Computed values

Formula	Symmetry	Functional	Calculated energy gap [eV]
beryllium zirconium chloride (BeZr6Cl12)	#148	HSE06	1.66
lanthanum lutetium iodide (LaLuI6)	#146	HSE06	4.29